When the (110) facet of lautite (CuAsS) (film thickness 3.6 Å) is calculated with r2SCAN, the D(E) averaged from about 0.2 eV below to about 0.2 eV above E_F is 0.458 states/eV per atom.